Compound	Symmetry	Case	Functional	Remark	Result
CaMn2SnO6	R3	Mg substituting for Mn (site 2 of 2), 1 in 8	GGA-PBEsol	-	substitution energy -2.8 eV
BaCa4Mg	P4/mmm	Sn substituting for Mg, 1 in 4	GGA-PBEsol	-	substitution energy -1.5 eV
Hf3TiC2N2	C2/m	neutral Hf vacancy (site 4 of 4), 48-atom cell	GGA-PBEsol	-	density of states within about 0.4 eV of the Fermi level 0.253 states/eV per atom
Li$_2$ZnSiS$_2$Te$_2$	C2	-	SOGGA	-	hole mass (harmonic mean over directions) 1.072 m_e; highest zone-centre vibration of the computed cell 511.9 cm⁻¹
Zr$_2$Fe$_2$In	P4/mbm	hafnium at the zirconium position (Hf$_{Zr}$), substituted fraction x = 1/12	GGA-PBEsol	-	density of states within about 0.4 eV of the Fermi level 0.938 states/eV per atom; spin polarisation near the Fermi level -19.30 %; net spin moment of the cell 15.03 μB; largest spin moment on one atom 1.561 μB
Cu$_2$CoGeS$_4$	I$\bar{4}$2m	boron at the germanium position (B$_{Ge}$), substituted fraction x = 1/4	r²SCAN+rVV10	not the ground state; doubtful: it includes the strain energy of another functional's geometry	substitution energy 0.3 eV
Sc$_3$Sb$_2$Te	-	slab model of the (010) surface, approximately 12 Å thick, {110} in cubic notation, with niobium replacing the outermost antimony	rVV10	-	density of states within about 0.2 eV of the Fermi level 1.491 states/eV per atom
(11$\bar{2}$0)-oriented Pb$_2$SnSeTe$_2$ surface	P3m1	d$_{slab}$ = 4.4 Å	HISS+SOC	doubtful: it includes the strain energy of another functional's geometry	surface energy 0.1 J/m2
La$_2$Pd$_3$RuGe$_4$	P$\bar{4}$m2	neutral lanthanum vacancy (V$_{La}$), 30-atom supercell, referenced to the pure elements	PET-OMat-S (machine-learned potential)	-	formation energy 3.9 eV
(110)-oriented VWGe$_4$ surface	P4/mmm	d$_{slab}$ = 9.3 Å	r²SCAN+rVV10	-	work function 4.4 eV
(110)-oriented CaMg$_2$Ir surface	Cmcm	d$_{slab}$ = 11.7 Å	HSE	doubtful	density of states within about 0.2 eV of the Fermi level 0.447 states/eV per atom
TaIr	Pmma	Mn substituting for Ta (site 2 of 2), 1 in 12	GGA-PBEsol	-	density of states within about 0.4 eV of the Fermi level 0.752 states/eV per atom; spin polarisation near the Fermi level -3.62 %; net spin moment of the cell 1.443 μB; largest spin moment on one atom 1.861 μB